{"formula": "N-for-O substitution in amorphous In-Ga oxide with 1 In to every 2 Ga", "case": "O site whose first shell was Ga (1.93, 1.95, 1.97 Å) and In (2.15 Å), electron chemical potential at the CBM, atomic chemical potentials set by ½N2 and ½O2", "xc": "HSE06", "remark": "a learned potential made the glass; not checked against measurements, and a related check on crystals missed; one site in one model; may include the glass's own relaxation; includes a lasting rearrangement of the glass", "formation energy (charge +1) [eV]": 5.47}
{"formula": "the reaction NbBr5(g) + 2 SiCl4(g) + 13/2 H2(g) → NbSi2(s) + 5 HBr(g) + 8 HCl(g)", "xc": "rev-vdW-DF2", "remark": "this method missed its lab check, putting depositions too far uphill", "electronic reaction energy [eV]": 7.93, "reaction free energy with each gas at 1 bar (200 °C) [eV]": 5.21, "reaction free energy with each gas at 1 bar (300 °C) [eV]": 4.65, "reaction free energy with each gas at 1 bar (400 °C) [eV]": 4.10}
{"formula": "hydroxylated m-ZrO2(-111), OH_br density = 4.5 nm⁻² (br = bridging)", "case": "reaction O-Zr(NMe2)3* → O-Zr(NMe2)(NMeCH2)* + HNMe2 (hydrogen transfer between ligands; following O-H* + Zr(NMe2)4 → O-Zr(NMe2)3* + HNMe2; the grafted Zr is bonded to two O of the surface), 1.33 nm² surface cell", "xc": "transition-state theory on RPBE//r2SCAN+rVV10", "remark": "not checked against measurements; the products lie above the transition state", "log10 of the rate constant of crossing the barrier in s⁻¹ (100 °C)": -6.5, "log10 of the rate constant of crossing the barrier in s⁻¹ (200 °C)": -2.5, "log10 of the rate constant of crossing the barrier in s⁻¹ (300 °C)": 0.2, "log10 of the rate constant of crossing the barrier in s⁻¹ (400 °C)": 2.0}
{"formula": "gaseous BFI2⁻", "case": "doublet, anion of: fluorodiiodoborane", "xc": "ωB97X-D3(BJ)", "B-F distance [Å]": 1.359, "B-I distance (center to ligand) [Å]": 2.286, "F-B-I angle [degrees]": 111, "I-B-I angle [degrees]": 111}
{"formula": "amorphous In-Ga-Zn-O (In:Ga:Zn = 4:1:1)", "case": "In atom (neighbours O at 2.05, 2.14, 2.15, 2.17 and 2.19 Å; nearest metal In at 3.25 Å; 5.21 Å from the defect) at an O vacancy holding one H (charge 0; as H on metal; the missing O was bonded to 3 In and 1 Ga; nearest metals In at 2.1 Å, In at 2.4 Å, Ga at 2.6 Å, In at 3.0 Å and In at 3.0 Å)", "xc": "r2SCAN", "remark": "a learned potential made the glass; this form is never the stable one in HSE06", "net s spin on the atom (in its PAW sphere) [electrons]": 0.002, "net p spin on the atom (in its PAW sphere) [electrons]": 0.002, "net d spin on the atom (in its PAW sphere) [electrons]": 0.001}
{"formula": "few-layer WS2 (5 layers, AbA CaC AcA CbC BcB stacking order)", "case": "stacking sequence read from the bottom up, capital letters denote anions", "xc": "optB86b-vdW", "remark": "not checked against measurements", "computed band gap [eV]": 1.10}
{"formula": "H:Si0.5Ge0.5(100)-(2×1) with both atoms of every dimer singly H-terminated", "case": "surface Si atom (bonded to H, Si and Ge, and to Cl of the adsorbate; level with the adsorbate-free surface's top heavy atom) beside reacted Cl2 (split into Cl (on Ge) and Cl (on Si)), surface concentration Γ = 0.82 nm⁻²", "xc": "r2SCAN ΔSCF on r2SCAN+rVV10 geometries", "remark": "one random arrangement of the alloy; other products may be lower", "core-level Si 2p3/2 binding energy (from the vacuum level of the adsorbate-free surface, calibrated to one measured line) [eV]": 104.91, "core-level Si 2p3/2 binding-energy shift (relative to the substrate's own line) [eV]": 0.95, "initial-state part of the Si 2p3/2 shift (relative to the substrate's own line) [eV]": 0.44, "final-state (screening) part of the Si 2p3/2 shift (relative to the substrate's own line) [eV]": 0.51}
{"formula": "substitutional P on Ru sites at the RuAl(110)/TiN(111) interface (Ti-terminated TiN)", "case": "solute on the most open Ru site, one per 1.64 nm², 13:21 cell match, 11.3° rotation, TiN strain 1.7% and -1.2%", "xc": "r2SCAN", "remark": "not checked against measurements; an idealized interface, with no sites tried inside the TiN; a lower, rearranged form isn't counted", "segregation energy from a substitutional site in bulk RuAl (negative if bound) [eV]": -0.65}
{"formula": "reaction C6H6* → cyclo[CCHCHCHCHCH]* + H* on Si-terminated Mo3Si(110)", "xc": "harmonic transition-state theory on optB88-vdW//rev-vdW-DF2", "remark": "the same calculation in rev-vdW-DF2 missed its lab check on barriers", "log10 of the forward rate constant in s⁻¹ (200 °C)": 2.1, "log10 of the forward rate constant in s⁻¹ (300 °C)": 3.8, "log10 of the forward rate constant in s⁻¹ (400 °C)": 5.1, "log10 of the backward rate constant in s⁻¹ (300 °C, per site at unit coverages)": 7.6, "log10 of the reaction probability per collision from the gas (300 °C)": -6.3}
{"formula": "single Ti atom on freestanding monolayer 1H-TaS2 with an O_S substitutional defect in the upper face", "xc": "r2SCAN+rVV10 on rev-vdW-DF2 geometries", "remark": "not checked against measurements; noisy, as this method makes the sheet falsely magnetic", "barrier to pass through the sheet from where it lands (from above) [eV]": 3.58, "barrier to pass through the sheet from where it lands (from below) [eV]": 3.21}
{"formula": "gaseous CoCl2(PH3)", "case": "name: dichloro(phosphine)cobalt", "xc": "ωB97M-V//ωB97X-D3(BJ)", "remark": "the doublet is spin-contaminated, so the true gap may differ much", "electronic energy of the doublet relative to the quartet [eV]": 0.61}
{"formula": "amorphous InGaZnO4 quenched at 270 K/ps", "case": "O atom (bonded to 2 Ga and 1 Zn; 2.63 Å from the defect) at an O vacancy holding one H (charge +1; as H on metal; the missing O was bonded to 1 In and 3 Zn; nearest metals Zn at 1.9 Å, Zn at 2.3 Å, In at 2.6 Å, Zn at 2.9 Å and Ga at 3.2 Å)", "xc": "r2SCAN", "remark": "not checked against measurements; a learned potential made the glass; includes a lasting rearrangement of the glass; without the cell's charged background, about 0.2 eV higher per unit of positive charge; with the core hole its sign may differ", "initial-state O 1s binding-energy shift (relative to its element's mean in the defect-free film) [eV]": -0.13, "initial-state O 1s binding-energy shift (relative to the same atom without the defect) [eV]": -0.16}
{"formula": "Si22C22O33H66 supercell representing low-k OSG (SiCOH) with one terminal methyl per Si", "case": "reaction Si-CH3 + H2 → Si-H + CH4 of one molecule with one Si-CH3 bond, for one 1.85 Å Si–C bond selected for low product energy, attacked Si coordinated by 3 O and 1 C, leaving C by 3 H and 1 Si, at 110°, 110° and 113° to the breaking bond", "xc": "r2SCAN on r2SCAN+rVV10 geometries", "remark": "the same calculation in r2SCAN+rVV10 missed its lab check on reaction energies; the glass is a bond-switching model", "reaction energy (from the free gas and the empty glass, with the by-product removed to the gas, negative if favourable) [eV]": -0.30}
{"formula": "CCHCHCHC on the (0001) surface of cobalt", "xc": "optB88-vdW//rev-vdW-DF2", "remark": "the same calculation in rev-vdW-DF2 missed its lab check", "formation energy (against CH4(g) and H2(g)) [eV]": 5.11}
{"formula": "hydroxylated m-HfO2(-111), OH_t = 2.3 nm⁻² and OH_br = 2.3 nm⁻² (t = terminal, br = bridging)", "case": "reaction O-H* + HfI4 → O-HfI3* + HI (first ligand exchange), 1.31 nm² surface cell", "xc": "RPBE//r2SCAN+rVV10", "remark": "not checked against measurements; other bonds change too", "adsorption energy before reaction (negative if bound) [eV]": -0.14}
{"formula": "gaseous tris(N,N'-diisopropylformamidinato)yttrium (Y(iPr-fmd)3)", "case": "C atom (bonded to 3 H and C; one of 12 alike), one molecule in free space", "xc": "r2SCAN on r2SCAN+rVV10 geometries", "Bader charge of C (ground state) [e]": 0.00, "Bader charge of C (with the core hole, counting its charge) [e]": -1.07}
{"formula": "Zr in the symmetric tilt Σ3(112)/[1-10] GB of fcc Cu", "case": "Γ = 1/0.63 atoms/nm²", "xc": "PBEsol", "remark": "the same calculation in r2SCAN missed its lab check", "segregation energy from a substitutional site in bulk Cu (negative if bound) (most stable site) [eV]": -0.65}
{"formula": "clean Si(001)-(2×1) with rebonded SB steps", "case": "reaction Si3H8(g) → SiH(SiH3)2* + H* (dissociative adsorption) at two neighbouring rebonded atoms at a step's foot (bare Si and bare Si), 4.73 nm² surface cell", "xc": "transition-state theory on RPBE//r2SCAN+rVV10", "remark": "r2SCAN+rVV10 missed its lab check on barriers; other bonds change too; the steps were kept buckled, though a level form with spins is lower in some methods", "log10 of the rate of crossing the barrier in s⁻¹ (from the gas at 1 Torr, per free site, 600 °C)": -0.2, "log10 of the rate of crossing the barrier in s⁻¹ (from the gas at 1 Torr, per free site, 800 °C)": 0.0, "log10 of the rate of crossing the barrier in s⁻¹ (from the gas at 1 Torr, per free site, 1000 °C)": 0.2}
{"formula": "amorphous In-Ga-Zn-O (In:Ga:Zn = 4:2:3)", "case": "O atom (bonded to 3 In and 1 Zn at 2.01 to 2.33 Å), defect-free, melt-quenched sample 1", "xc": "HSE06 on r2SCAN geometries", "remark": "such values missed their lab check; a learned potential made the glass", "quadrupole coupling C_Q of ¹⁷O [MHz]": 2.63}
{"formula": "amorphous Al2O3 with 7.2 OH per nm²", "case": "Si2H6 adsorbed, 1.11 nm² cell", "xc": "rev-vdW-DF2//r2SCAN+rVV10", "remark": "not checked against measurements; includes a surface proton's move; one patch of a glass that a learned potential made; the slab has a lower form", "molecular adsorption energy (negative if bound) [eV]": -0.57}
{"formula": "gas-phase reaction Ni(EtCp)2 → NiH(EtCp) + cyclo[C(CHCH3)CHCHCHCH]", "xc": "RPBE//ωB97M-V", "remark": "the same calculation in ωB97M-V missed its lab check on main-group barriers; the saddle lies below the separated products; a bond opens before this saddle, over an unknown barrier", "activation enthalpy at 298 K (one step) [kJ/mol]": 181.1}
{"formula": "O(ads) on TiN(100), N/Ti-terminated", "xc": "r2SCAN+rVV10//rev-vdW-DF2", "remark": "the same calculation in rev-vdW-DF2 missed its lab check", "formation energy (against H2O(g) and H2(g)) [eV]": -0.81}
{"formula": "the gas-phase reaction Hf(CH3O)(MeCp)2(CH3) + Si(NH2)4 → Hf(NHSi(NH2)3)(CH3O)(MeCp)2 + CH4", "case": "second reactant: a molecular model of an amino group; surface modeled: silicon nitride", "xc": "transition-state theory with Eckart tunneling on r2SCAN-D4//ωB97X-D3(BJ)", "remark": "not checked against measurements", "log10 of the rate constant in cm³ molecule⁻¹ s⁻¹ (100 °C, high-pressure limit)": -25.7, "log10 of the rate constant in cm³ molecule⁻¹ s⁻¹ (200 °C, high-pressure limit)": -23.9, "log10 of the rate constant in cm³ molecule⁻¹ s⁻¹ (300 °C, high-pressure limit)": -22.6, "log10 of the rate constant in cm³ molecule⁻¹ s⁻¹ (400 °C, high-pressure limit)": -21.6}
{"formula": "a-InGaO (In:Ga = 1:1)", "case": "O atom (bonded to 3 In and 1 Ga; 3.68 Å from the defect) at an O vacancy (charge 0; the missing O was bonded to 3 Ga; nearest metals Ga at 1.5 Å, Ga at 1.7 Å, Ga at 2.5 Å, In at 3.0 Å and Ga at 3.3 Å)", "xc": "LAK on r2SCAN geometries", "remark": "such values missed their lab check; a learned potential made the glass", "quadrupole coupling C_Q of ¹⁷O [MHz]": -1.82}